DFT results

RPBE//rev-vdW-DF2 run on HCO on Ru(0001) with 0.6 p-cymene nm⁻² preadsorbed, 1.59 nm² cell, cymene: p-cymene (remark: the same calculation in rev-vdW-DF2 missed its lab check on clean surfaces; an adsorbed state may be short-lived; the clean surface's cell may differ in width) finished: change in adsorption energy relative to the clean surface (positive = weaker binding) = -0.02 eV
RPBE//rev-vdW-DF2 run on CH2CCH2 adsorbed on Ni-terminated δ-Ni2Si(100) (axes b < a < c) precovered with 8.6 SiCl per nm², periodic surface cell of 1.05 square nanometres (remark: the same calculation in rev-vdW-DF2 missed its lab check on clean surfaces; the layer has a lower arrangement that the search missed; it binds differently on the clean surface) finished: change in adsorption energy relative to the clean surface (positive = weaker binding) = 1.00 eV